compound & symmetry & system & theory & remark & result \\
\hline
LiBa4BiTe3 & Pbcm & - & r2SCAN+rVV10 & - & volume 40 Å³/atom \\
Zr8Sn15TcO47F & P1 & - & r2SCAN & the magnetic order is undecided & magnetic moment 0.0 μB/atom \\
AlHf4Ta2N8 & I4/mmm & - & r2SCAN & - & shear modulus 188 GPa; Young's modulus 461 GPa \\
Mo2N3 & P63/mmc & - & r2SCAN+rVV10 & - & density 8.05 g/cm³; energy above competing phases 99 meV/atom; cohesive energy 5.75 eV/atom; states at Fermi level 0.28 per eV per atom \\
SrLaAlTiO6 & P4mm & - & r2SCAN & - & calculated band gap 2.2 eV \\
TaAgAl & P2/m & - & r2SCAN & - & shear modulus 37 GPa; Young's modulus 103 GPa \\
La6Pd16In7(111) slab & Fm-3m & - & r2SCAN & - & surface energy 1.1 J/m2 \\
boron monoselenide & Cmc2_1 & - & r2SCAN+rVV10 & - & shear modulus 34 GPa; Young's modulus 81 GPa \\
W3NiGa2C & Fd-3m & (100) surface, no spin & PBEsol & - & surface energy 2.6 J/m2 \\
CoGe & P-62m & (10-10) surface, no spin & r2SCAN & - & surface energy 1.8 J/m2 \\
CrTiN2 & I4_1/amd & - & r2SCAN & - & shear modulus 189 GPa; Young's modulus 462 GPa \\
AgCu2VTe4(001) slab & P-42m & - & r2SCAN+rVV10 & may be polar & surface energy 0.6 J/m2 \\